formula; case; theory; remark; result
the reaction CHNH2* → CNH2* + H* on Si-terminated TaSi2(10-12); -; optB88-vdW//rev-vdW-DF2; "not checked against measurements; the surface itself rearranges"; reaction energy with each species adsorbed separately 0.03 eV
amorphous SiO₂ surface bearing 4.1 OH groups per nm²; "reaction MoF6 → MoF5* + F* at a full inhibitor layer of acetic acid (bound by AcOH + OH* → C2H3O2* + H2O; 3.4 per nm²), less one molecule per cell,, 1.45 nm² cell"; r2SCAN+rVV10; "not checked against measurements; one patch of a glass that a learned potential made; the slab has a lower form"; ΔE_rxn (separated reactants → adsorbed products) -0.06 eV
MoOCl₄* + AlH₂* → MoOCl₃* + AlH₂Cl* on Mo(110); -; RPBE//rev-vdW-DF2; this method puts whole depositions too far uphill; reaction energy with each species adsorbed separately -0.97 eV
reaction Si2* → 2 Si* on Ni-terminated δ-Ni2Si(100) (axes b < a < c); -; rev-vdW-DF2; "not checked against measurements; the surface itself rearranges"; reaction energy with each species adsorbed separately 0.12 eV
elementary step BN(C(CH₃)(NCH₃))(CH₃)* → B* + Me-amd* over Ir(111); Me-amd: N,N'-dimethylacetamidinate; rev-vdW-DF2; not checked against measurements; reaction energy with each species adsorbed separately 0.85 eV
bare tungsten(110); "reaction Hf(NMe2)4 → C8H23HfN4* + H* (by C-H scission; Hf(NMe2)4 = tetrakis(dimethylamido)hafnium) at a full inhibitor layer of 2,2,6,6-tetramethyl-3,5-heptanedione (enol) (bound by Hthd → C11H19O2* + ½ H2; 1.3 per nm²), 1.48 nm² cell"; optB88-vdW//r2SCAN+rVV10; "not checked against measurements; other bonds change too"; ΔE_rxn (separated reactants → adsorbed products) -0.69 eV
*SiCl₃N(C(CH₃)(NCH₃))(CH₃) → *SiCl₂N(C(CH₃)(NCH₃))(CH₃) + *Cl on NiSi(111) (Ni/Si-term.); -; RPBE//rev-vdW-DF2; "not checked against measurements; a lower, chelated state may have been missed"; reaction energy with each species adsorbed separately -1.61 eV
amorphous Al2O3 with 7.2 OH per nm²; "reaction O-[C3H9Si]* + GaMe3 → O-GaMe2* + [C3H9Si]Me (GaMe3 = trimethylgallium) at a full inhibitor layer of (dimethylamino)trimethylsilane (bound by SiMe3(NMe2) + H* → SiC3H9* + C2H7N; 2.7 per nm²), less one molecule per cell,, 1.11 nm² cell"; r2SCAN+rVV10; "not checked against measurements; one patch of a glass that a learned potential made; the slab has a lower form"; "ΔE_rxn (separated reactants → adsorbed products) 0.07 eV; overall energy change of reaction from isolated reactants to isolated products 0.61 eV"
bond scission of adsorbed CH₃CH₂CH₂C that gives CH₃CH₂CHC* and H* on ruthenium (10-11); -; RPBE//rev-vdW-DF2; not checked against measurements; reaction energy with each species adsorbed separately 0.02 eV
SiH₃I* → SiH₂I* + H* on the Si-terminated NbSi₂(10-12) surface; -; RPBE//rev-vdW-DF2; "not checked against measurements; a bond is so stretched that an adsorbate may be little more than its pieces"; reaction energy with each species adsorbed separately -1.08 eV
bare copper(111); "reaction HfCp(NMe2)3 → C11H22HfN3* + H* (by C-H scission; HfCp(NMe2)3 = (cyclopentadienyl)tris(dimethylamido)hafnium) at a full inhibitor layer of pivalic acid (bound by tBuCOOH → C5H9O2* + ½ H2; 3.4 per nm²), less one molecule per cell,, 1.48 nm² cell"; optB88-vdW//r2SCAN+rVV10; "not checked against measurements; the inhibitors move aside, over an unknown barrier"; ΔE_rxn (separated reactants → adsorbed products) -0.33 eV
cyclo[CH(SiH₂)CHCHCHCH]* → C5H5* + SiH₂* on the Si-terminated (011) surface of MnP-type RhSi (b < a < c); -; optB88-vdW//rev-vdW-DF2; not checked against measurements; reaction energy with each species adsorbed separately 0.53 eV
CH₃C* → CH₂C* + H* step on the Si-terminated IrSi(011) slab (axes b < a < c); -; optB88-vdW//rev-vdW-DF2; not checked against measurements; reaction energy with each species adsorbed separately 0.09 eV
the reaction Co(CH2CHCH2)(CO)* → Co(CO)* + CH2CHCH2* on Al/Co-terminated CoAl(110); -; optB88-vdW//rev-vdW-DF2; this method puts whole depositions too far uphill; reaction energy with each species adsorbed separately 0.15 eV
Cl transfer from adsorbed SiClF to the Si/Ti-terminated C54-TiSi₂(131) surface (unit cell with a < b < c) to give SiF* and Cl*; -; RPBE//rev-vdW-DF2; not checked against measurements; reaction energy with each species adsorbed separately -0.51 eV
reaction COH* → OH* + C* on the Si-terminated tetragonal WSi₂(112) surface; -; RPBE//rev-vdW-DF2; "not checked against measurements; the surface itself rearranges"; reaction energy with each species adsorbed separately -1.14 eV